PBEsol gives Au2CaCd (Fm-3m, #225) (fixed CaPd2Cd cell) a density of states within about 0.2 eV of the Fermi level of 0.363 states/eV per atom, a mean Fermi velocity of 9.881 10⁵ m/s, a shear modulus (Hill average) of 30.49 GPa, a Young's modulus (Hill average) of 84.83 GPa, an elastic constant C11 of 143.4 GPa and an elastic constant C12 of 123.2 GPa.
r²SCAN predicts that RbCuAlN2 (P-4m2) has a density of states within about 0.2 eV of the Fermi level of 0.134 states/eV per atom, a spin polarisation near the Fermi level of 19.59 % and a largest spin moment on one atom of 0.455 μB.
SCAN gives O6PbSnSr2 (P4/mmm, #123) (remark: doubtful) a density of states within about 0.2 eV of the Fermi level of 0.023 states/eV per atom.
PBEsol predicts that CHfN3Ti3 (R3m, #160) ((0001)-plane biaxial strain: +3%) has a density of states within about 0.2 eV of the Fermi level of 0.360 states/eV per atom, an energy relative to the unstrained cell of 28.88 meV/atom and a mean in-plane stress, positive in tension of 14.78 GPa.
optB88-vdW predicts that Co4Mn3Al (Im-3m) has a density of states within about 0.2 eV of the Fermi level of 0.603 states/eV per atom, a spin polarisation near the Fermi level of 83.50 % and a largest spin moment on one atom of 2.701 μB.
r²SCAN gives AlN2W (P3m1, #156) ((0001)-plane biaxial strain: +2.4%) a density of states within about 0.2 eV of the Fermi level of 0.680 states/eV per atom, a mean Fermi velocity of 2.311 10⁵ m/s, an energy relative to the unstrained cell of 17.91 meV/atom and a mean in-plane stress, positive in tension of 10.47 GPa.
PBEsol gives an atomically thin sheet of MoReS4 a density of states within about 0.2 eV of the Fermi level of 0.549 states/eV per atom.
rev-vdW-DF2 gives C3Si3Sn2Zr2 (P3m1, #156) a density of states within about 0.2 eV of the Fermi level of 0.530 states/eV per atom.
PBEsol predicts that ordered In0.75Ga0.25N (Pm-3m, #221) (remark: doubtful) has a density of states within about 0.2 eV of the Fermi level of 0.111 states/eV per atom.
r²SCAN predicts that CHf4N3 (I4/mmm, #139) has a density of states within about 0.2 eV of the Fermi level of 0.242 states/eV per atom.
PBEsol predicts that an atomically thin sheet of MoReS3Se (+0.5% in-plane biaxial strain) has a density of states within about 0.2 eV of the Fermi level of 0.575 states/eV per atom, an energy relative to the unstrained cell of 0.573 meV/atom and a mean in-plane stress, positive in tension of 0.596 N/m.
rev-vdW-DF2 gives NbWSe2Te2 (P3m1) (+1.2% uniaxial strain along [1-100]) a density of states within about 0.2 eV of the Fermi level of 0.566 states/eV per atom, an energy relative to the unstrained cell of 1.188 meV/atom and a uniaxial stress, positive in tension of 1.471 GPa.
PBE gives elemental manganese (Mn) (Fm-3m, #225) a density of states within about 0.2 eV of the Fermi level of 1.512 states/eV per atom, a mean Fermi velocity of 3.986 10⁵ m/s, a shear modulus (Hill average) of 124.4 GPa, a Young's modulus (Hill average) of 325.6 GPa, an elastic constant C11 of 388.2 GPa and an elastic constant C12 of 230.7 GPa. In experiments on Mn (I-43m), the shear modulus is 80 GPa. In experiments on Mn (cubic), the Young's modulus is 198 GPa.
PBE predicts that FeNiSi4 (R-3m, #166) has a density of states within about 0.2 eV of the Fermi level of 0.424 states/eV per atom.
PBE predicts that HfNbCN (P4/mmm) (on the lattice of TiNbCN) has a density of states within about 0.2 eV of the Fermi level of 0.318 states/eV per atom and a mean Fermi velocity of 8.680 10⁵ m/s.
PBE gives N3NbTa2 (P-6, #174) ((10-10)-plane biaxial strain: -1%) (remark: doubtful: the average over energy may be far from the value at the Fermi level itself, and can even change the other way) a density of states within about 0.2 eV of the Fermi level of 0.106 states/eV per atom.